According to r2SCAN ΔSCF on HSE06 geometries, a Si atom (bonded to 4 C at 1.73 to 1.95 Å; 2.8 Å from the defect's centre; 3.7 Å into the 4H-SiC from the interface at the Si face (0001) of 4H-SiC) at a Si vacancy (charge +2; 5.8 Å into the 4H-SiC from the interface at the Si face (0001) of 4H-SiC) in a stack of SiO₂/4H-SiC (polar faces) (remark: atoms' shifts narrowly missed their lab check; one small model of the interface; atoms move off their sites; the frozen core made Si's shifts 12% too large in test molecules) has a core-level Si 2p binding-energy shift (relative to the same atom without the defect) of 1.14 eV.